Simulation summary

Compound, Case, Theory, Remark, Peak energy of the proposed reaction pathway with respect to the gaseous reactant [eV]
the reaction O3* → O2* + O* on Rh(111), -, optB88-vdW//rev-vdW-DF2, "the same calculation in rev-vdW-DF2 missed its lab check; it probably has a faster way to split; no saddle, as the path falls straight to the products; a reactant or product has no intact minimum", -2.83
"loss of one I atom from adsorbed BH2I to the Cu(111) surface, leaving BH2* and I*", -, optB88-vdW//rev-vdW-DF2, "the same calculation in rev-vdW-DF2 missed its lab check; no saddle, as the path falls straight to the products; a reactant or product has no intact minimum", -1.30
splitting of chemisorbed SiH2I2 into adsorbed SiHI2 and a hydrogen adatom on Si-terminated NbSi2(10-12), -, optB88-vdW//rev-vdW-DF2, "the same calculation in rev-vdW-DF2 missed its lab check; it probably has a faster way to split; no saddle, as the path falls straight to the products; further bonds break past the saddle", -1.13
decomposition of surface-bound I2 to 2 surface-bound iodine atoms on the Co(0001) facet, -, rev-vdW-DF2, "this method missed its lab check; no saddle, as the path falls straight to the products; a reactant or product has no intact minimum", -1.46
"loss of one Cl atom from adsorbed Al(CH3)Cl2 to the Ru(0001) surface, leaving Al(CH3)Cl* and Cl*", -, r²SCAN+rVV10//rev-vdW-DF2, "the same calculation in rev-vdW-DF2 missed its lab check; the path may not begin at the reactant's pose; no saddle, as the path falls straight to the products", -2.69
hydrogen loss from adsorbed Si2H6 (Si2H6* → SiH3SiH2* + H*) on the Si-terminated C54-TiSi2(111) slab carrying 4.4 preadsorbed CH3CH(CH3)O/nm², cell cross-section 1.36 nm^2, rev-vdW-DF2, "this method missed its lab check on clean surfaces' barriers; the layer has a lower arrangement that the search missed; the surface itself rearranges; counts from the reactant's rearranged layer; the top may be too high, as its layer is in a higher form than the reactant's; the search may have missed a lower arrangement of the layer; the barrier may be far too high, as the top wasn't joined to the reactant; no saddle, as the path falls straight to the products; further bonds break past the saddle", 0.72
"loss of one O atom from adsorbed WO2Br2 to the W(110) surface, leaving WOBr2* and O*", -, RPBE//rev-vdW-DF2, "the barrier may be far too high, as the path may not begin at the reactant's lowest pose; no saddle, as the path falls straight to the products; further bonds break past the saddle", -2.31
MoOCl4* → MoOCl3* + Cl* on Mo(110) already carrying 6.2 × 10¹⁴ O adatoms/cm², cell cross-section 1.12 nm^2, optB88-vdW//rev-vdW-DF2, "the same calculation in rev-vdW-DF2 missed its lab check on clean surfaces' barriers; no saddle, as the path falls straight to the products", -4.74
HBr(a) → Br(a) + H(a) dissociation step on the N/Ti-terminated TiN(100) facet, -, RPBE//rev-vdW-DF2, no saddle was found on the path; a reactant or product has no intact minimum, 0.09
the reaction Al(CH3CH(CH2)CH3)3* → Al(CH3CH(CH2)CH3)2* + CH3CH(CH2)CH3* on Al-terminated θ-CuAl2(001) precovered with 2.7 CH3CH(CH2)CH3 per nm², 1.83 nm² cell, r²SCAN+rVV10//rev-vdW-DF2, "the same calculation in rev-vdW-DF2 missed its lab check on clean surfaces' barriers; the layer rearranges into a higher form than its reference, and a lower one may exist; the search may have missed a lower arrangement of the layer; no saddle, as the path falls straight to the products", -1.12
the reaction SiH3N(C(CH3)(NCH3))(CH3)* → SiH2N(C(CH3)(NCH3))(CH3)* + H* on Ir(111), -, optB88-vdW//rev-vdW-DF2, "the same calculation in rev-vdW-DF2 missed its lab check; it probably has a faster way to split; no saddle, as the path falls straight to the products; a reactant or product has no intact minimum; further bonds break past the saddle", -3.26
the reaction O2* → 2 O* on Si-terminated CoSi2(111), -, rev-vdW-DF2, "this method missed its lab check; it probably has a faster way to split; no saddle, as the path falls straight to the products; a reactant or product has no intact minimum", -2.12
the reaction O3* → O2* + O* on Ni(111), -, r²SCAN+rVV10//rev-vdW-DF2, "the same calculation in rev-vdW-DF2 missed its lab check; it probably has a faster way to split; no saddle, as the path falls straight to the products", -3.02
splitting of molecularly adsorbed I2 into 2 I adatoms on Al/Ni-terminated NiAl(110), -, r²SCAN+rVV10//rev-vdW-DF2, "the same calculation in rev-vdW-DF2 missed its lab check; no saddle, as the path falls straight to the products; a reactant or product has no intact minimum", -2.89
SiClI3* → SiI3* + Cl* on Si-terminated TiSi(210) (b < c < a), -, rev-vdW-DF2, this method missed its lab check; an earlier saddle may be higher; it probably has a faster way to split; no saddle was found on the path, -2.33
elementary step Al(CH3)2I* → Al(CH3)2* + I* on the Al-terminated (110) surface of γ-TiAl, -, rev-vdW-DF2, "this method missed its lab check; no saddle, as the path falls straight to the products; a reactant or product has no intact minimum; further bonds break past the saddle", -1.35